At the PBEsol on HSE06 geometries level, the $\mathrm{Cu_{Zn}}$–$\mathrm{Li_{Zn}}$ complex in wurtzite OZn (charge -1, spin 1/2, about Cs symmetry, nucleus: Zn with 4 O at 1.94 to 1.99 Å, 3.13 Å from the atom with the most spin, mean of 2 alike) shows a ⁶⁷Zn quadrupolar coupling constant C$_Q$ of -7.11 MHz and a site spin magnetisation (Voronoi-cell integration) of 0.005 electrons.

At the r2SCAN on HSE06 geometries level, the $\mathrm{Y_{Al}}$–$\mathrm{Zn_{Al}}$ complex in wurtzite AlN (P6$_3$mc) (charge 0, spin 1/2, about Cs symmetry, nucleus: Zn with 4 N at 1.97 to 2.07 Å, part of the defect, 2.07 Å from the atom with the most spin) shows a ⁶⁷Zn quadrupolar coupling constant C$_Q$ of 29.7 MHz and a site spin magnetisation (Voronoi-cell integration) of 0.045 electrons.

According to PBEsol on HSE06 geometries, the $\mathrm{Zn_{Al}}$–$\mathrm{Zr_{Al}}$ complex in corundum (Al$_2$O$_3$) (charge +1, spin 1/2, about C1 symmetry, nucleus: Zn with 5 O at 1.88 to 2.23 Å, part of the defect, 2.41 Å from the atom with the most spin) has a ⁶⁷Zn quadrupolar coupling constant C$_Q$ of 31.9 MHz and a site spin magnetisation (Voronoi-cell integration) of 0.050 electrons.

According to DD-PBE0 on HSE06 geometries, Nb on Sn's site next to Zn on Sn's site in rutile SnO2 (P42/mnm) (charge +1, spin 1, about C1 symmetry, nucleus: Zn with 4 O at 1.93 to 2.22 Å, part of the defect, 2.32 Å from the atom with the most spin) has a ⁶⁷Zn quadrupolar coupling constant C$_Q$ of 24.3 MHz and a site spin magnetisation (Voronoi-cell integration) of -0.003 electrons.